First-principles data

Calculations on AsInO3 (Pnma) with DFT (r2SCAN) yield a m_e* of 0.78 mₑ. Calculations on ZrRuFeSi (F-43m) with optPBE-vdW (remark: doubtful: the gap is so narrow that the bands may be inverted) yield a m_e* of 0.65 mₑ. With HSE06+D3(BJ), we obtain for C7H6N4Se (P-1) (remark: doubtful) a m_e* of 4.23 mₑ. With rMS-RPBEl, we obtain for Bi3InS6 (R3m) a m_e* of 0.23 mₑ. Calculations on Cl4CsIn2Tl (P2/m) with MN15-L (remark: doubtful) yield a m_e* of 0.45 mₑ. Calculations on barium metasilicate (R-3m) (-0.75% biaxial strain in the (0001) plane) with hybrid DFT (HSE06) yield a m_e* of 0.41 mₑ. Calculations on Al3Ga4N7 (R3m) with hybrid DFT (HSE06) yield a m_e* of 0.35 mₑ. Calculations on Cd2MgSe4Zn (P1) with SCAN yield a m_e* of 0.13 mₑ. Calculations on AlCaGaSe3Te (P1) with N12 yield a m_e* of 0.29 mₑ. With DFT (r2SCAN), we obtain for Bi2O6Te (Cmce) (at 9 GPa) a m_e* of 0.51 mₑ. As measured, InS (Pnnm) has an electron mass of 0.4 m_e (orthorhombic). Calculations on indium(II) sulfide (Pnnm) with hybrid DFT (HSE06) yield a m_e* of 0.46 mₑ. With AM05, we obtain for hexagonal strontium nickelate (P6_3/mmc) (+2.4% biaxial strain in the (11-20) plane) (remark: doubtful) a m_e* of 1.30 mₑ. Calculations on Sr3Bi2S4Te2 (R-3m) with rVV10 yield a m_e* of 0.19 mₑ. With DFT (r2SCAN), we obtain for Be2S3Te2Zn3 (R3m) (+3.6% shear strain between [0001] and [1-100]) a m_e* of 0.24 mₑ. With optPBE-vdW, we obtain for Al3AsInP2Sb (Cm) a m_e* of 0.14 mₑ. With TASK, we obtain for Rb3SeTe3V (R3m) a m_e* of 1.62 mₑ. Calculations on SrGe2I6 (C2/m) (-2% biaxial strain in the (001) plane) with rev-vdW-DF2 yield a m_e* of 0.43 mₑ. With DFT (r2SCAN), we obtain for SrPtH4 (Immm) a m_e* of 0.30 mₑ. With DFT-LDA, we obtain for ordered WSe1.5Te0.5 (R3m) a m_e* of 0.52 mₑ. Experimentally, unstrained GaSe (phase not stated) has an electron mass of 1.6 m_e (along c). With optB88-vdW, we obtain for 3R-gallium monoselenide (+0.5% uniaxial strain along [11-20]) a m_e* of 0.12 mₑ. Calculations on O12Ti3Y4 (R-3) with DFT (r2SCAN) yield a m_e* of 1.77 mₑ. With DFT (r2SCAN), we obtain for Ag2SSeTl2 (I-4m2) a m_e* of 0.19 mₑ. With DFT (PBEsol), we obtain for ordered Ga0.625Al0.375N (R3m) a m_e* of 0.22 mₑ. With DFT (PBEsol), we obtain for Cs3GaO6Tl2 (C2/m) (+1.5% biaxial strain in the (010) plane) a m_e* of 0.28 mₑ.